Calculated properties

hydroxylated α-Al2O3(0001), with 15.3 bridging OH per nm², surface O atom (bonded to 2 Al, and to Al of the adsorbate; accepting an H bond from O; 0.1 Å above the adsorbate-free surface's top heavy atom) beside the adsorbed product of the step O-AlEt2* + H2O → O-AlEt(OH)* + C2H6 (earlier: AlEt3 monomer binds at O-H and loses Et as C2H6), coverage 0.73 per nm² by r²SCAN on r²SCAN+rVV10 geometries (remark: the product may have lower forms) => Bader effective charge of oxygen in the ground state -1.65 e, final-state partial charge on O from Bader analysis, including the charge of the core hole -0.93 e
bare monoclinic HfO2(-111), surface O atom (bonded to O and 2 Hf; 1.5 Å below the adsorbate-free surface's top heavy atom; one of 2 alike) beside reacted XeF2 (split into Xe (on Hf) and 2 × F (on Hf)), coverage 0.76 per nm² by r²SCAN on r²SCAN+rVV10 geometries (remark: other products may be lower; less sure, as electrons probably drifted into a level that the hole pulls down) => final-state partial charge on O from Bader analysis, including the charge of the core hole -0.41 e
alpha-quartz silicon dioxide, H in an interstitial position next to a B dopant on a Si site (H_i–B_Si), charge 0, atom: O with 1 H at 0.97 Å and 1 Si at 1.63 Å, 1.0 Å from the defect by r2SCAN => ground-state partial charge on oxygen from Bader analysis -1.48 e, Δq_Bader(O) relative to the pristine bulk 0.14 e
amorphous InGaZnO4 with 6.9 OH per nm², surface O atom (bonded to H and In, and to Al of the adsorbate; 0.3 Å above the adsorbate-free surface's top heavy atom) beside the adsorbed product of the step O-AlMe2* + H2O → O-AlMe(OH)* + CH4 (earlier: AlMe3 monomer binds at O-H and loses Me as CH4), coverage 0.86 per nm² by r²SCAN on r²SCAN+rVV10 geometries (remark: one small patch, and a learned potential made the glass; the surface is metastable, as it has a lower form; the product may have lower forms) => Bader effective charge of oxygen in the ground state -1.40 e, final-state partial charge on O from Bader analysis, including the charge of the core hole -0.82 e
hexagonal ruthenium metal [P6_3/mmc], O_i at the I1 fault lying in the (0001) plane by r2SCAN => Bader charge of O at the lowest-energy site in the fault -0.99 e, d_NN(O), lowest-energy fault site 1.92 Å, Q_Bader(O), far from the fault -0.98 e, shortest bond length of O in the bulk-like region away from the fault 1.875 Å, relaxation volume Ω_rel in the bulk-like region distant from the fault 11.1 Å^3
bare (110)-oriented molybdenum surface, O atom (bonded to 3 Mo of the surface) of reacted MeSO3H (split into CH3OS (on Mo), O (on Mo) and OH (on Mo)), adsorbed at a surface density of 0.89 × 10¹⁴ per cm² by r²SCAN on r²SCAN+rVV10 geometries (remark: other products may be lower) => Bader effective charge of oxygen in the ground state -1.12 e, final-state partial charge on O from Bader analysis, including the charge of the core hole -0.77 e, extra electrons in the adsorbate's Bader volumes with the core hole relative to the ground state (overestimate of charge transfer) 0.69
hydroxylated wurtzite ZnO(0001), with 5.6 bridging OH per nm², O atom (in C2H5O3Zn; bonded to 2 O) of the adsorbed product of the step O-ZnEt* + O3 → O-Zn(OOOEt)* (earlier: ZnEt2 binds at O-H and loses Et as C2H6), coverage 0.92 per nm² by r²SCAN on r²SCAN+rVV10 geometries (remark: the slab has an unscreened polarization field; the product may have lower forms) => Bader effective charge of oxygen in the ground state -0.08 e
monoclinic zirconium oxide, S dopant on an O site (S_O), charge state 0, at the O site coordinated by 3 Zr at 2.05–2.16 Å by r2SCAN => average Bader charge of 3 O atoms 3.0 Å from the defect center -1.35 e, Bader charge on a single Zr atom at 3.0 Å from the defect centre 2.65 e, Bader charge on a single O atom at 3.1 Å from the defect centre -1.30 e, Bader charge on a single Zr atom at 3.2 Å from the defect centre 2.67 e, Bader charge on a single O atom at 3.3 Å from the defect centre -1.30 e, Bader charge on a single Zr atom at 3.4 Å from the defect centre 2.66 e
rutile germanium oxide, H in an interstitial position next to an As dopant on a Ge site (H_i–As_Ge), charge 0, atom: O with 2 Ge at 1.82 to 1.84 Å and 1 As at 2.10 Å, 2.1 Å from the defect by r2SCAN => ground-state partial charge on oxygen from Bader analysis -1.27 e, Δq_Bader(O) relative to the pristine bulk 0.02 e
Cl-terminated Si(100)-(2×1) (one Cl per dimer atom), O atom (in Cl2MoO2; bonded to Mo) of reacted MoO2Cl2 (turned into Cl3MoO2 (with Cl from the slab, on Si)), adsorbed at a surface density of 0.85 × 10¹⁴ per cm² by r²SCAN on r²SCAN+rVV10 geometries (remark: other products may be lower) => Bader effective charge of oxygen in the ground state -0.67 e
hydroxylated rutile SnO2(110), with 4.7 terminal OH and 4.7 bridging OH per nm², O atom (in ClMoO2; bonded to Mo; accepting an H bond from O; one of 2 alike) of the adsorbed product of the step O-H* + MoO2Cl2 → O-MoO2Cl* + HCl, coverage 0.78 per nm² by r²SCAN on r²SCAN+rVV10 geometries (remark: the product may have lower forms) => Bader effective charge of oxygen in the ground state -0.91 e, final-state partial charge on O from Bader analysis, including the charge of the core hole -0.58 e, extra electrons in the adsorbate's Bader volumes with the core hole relative to the ground state (overestimate of charge transfer) 0.28
gaseous formic acid (HCOOH), O atom (bonded to C), isolated molecule by r²SCAN on r²SCAN+rVV10 geometries => Bader effective charge of oxygen in the ground state -1.18 e, final-state partial charge on O from Bader analysis, including the charge of the core hole -0.63 e
clean NiSi(010) surface (indexed in Pnma with b as the shortest axis), O atom (in O3Ru; bonded to Ru, and to 2 Ni of the surface) of reacted RuO4 (split into O3Ru (on Ni and Si) and O (on Si)), adsorbed at a surface density of 0.89 × 10¹⁴ per cm² by r²SCAN on r²SCAN+rVV10 geometries (remark: the thin slab distorts; the surface is metastable, as it has a lower form; other products may be lower) => Bader effective charge of oxygen in the ground state -0.82 e, final-state partial charge on O from Bader analysis, including the charge of the core hole -0.65 e, extra electrons in the adsorbate's Bader volumes with the core hole relative to the ground state (overestimate of charge transfer) 0.89
O/TiN(111) (1 ML in bulk-continuation N sites, 1/3 of the O present as OH), O atom (bonded to 3 Ti of the surface) of adsorbed atomic O, adsorbed at a surface density of 1.08 × 10¹⁴ per cm² by r²SCAN on r²SCAN+rVV10 geometries (remark: an idealized termination; a bond of the surface opens) => Bader effective charge of oxygen in the ground state -1.22 e, final-state partial charge on O from Bader analysis, including the charge of the core hole -0.78 e, extra electrons in the adsorbate's Bader volumes with the core hole relative to the ground state (overestimate of charge transfer) 0.57
rhombohedral perovskite lanthanum aluminum oxide, F dopant on an O site (F_O), charge +1, atom: O with 2 Al at 1.82 to 1.89 Å and 4 La at 2.53 to 2.88 Å, 3.8 Å from the defect by r2SCAN => ground-state partial charge on oxygen from Bader analysis -1.57 e, Δq_Bader(O) relative to the pristine bulk -0.02 e
bixbyite In2O3 [Ia-3], Cl on O's site, charge +1, atom: O with 4 In at 2.08 to 2.24 Å, 4.3 Å from the defect by r2SCAN => ground-state partial charge on oxygen from Bader analysis -1.27 e, Δq_Bader(O) relative to the pristine bulk 0.02 e